Q: What does r2SCAN, an upper bound give for 2H-aluminium nitride?
A: The stabilisation energy of the polar phase relative to the non-polar reference is 112.2 meV per atom and the energy barrier for polarization reversal is 119.1 meV per atom.